## CoFeP$_{4}$O$_{12}$ in C2/c, no. 15
r2SCAN+U results
second-order elastic constant C$_{44}$: 30.5 GPa
second-order elastic constant C$_{55}$: 35.0 GPa
second-order elastic constant C$_{66}$: 36.5 GPa
second-order elastic constant C$_{15}$: 4.1 GPa
second-order elastic constant C$_{25}$: -6.2 GPa
second-order elastic constant C$_{35}$: -1.0 GPa

## La$_{2}$Si$_{2}$O$_{7}$ in P1, no. 1
r²SCAN results
second-order elastic constant C$_{24}$: -20.1 GPa
second-order elastic constant C$_{25}$: 0.8 GPa
second-order elastic constant C$_{26}$: -10.7 GPa
second-order elastic constant C$_{34}$: 8.4 GPa
second-order elastic constant C$_{35}$: -2.1 GPa
second-order elastic constant C$_{36}$: -7.2 GPa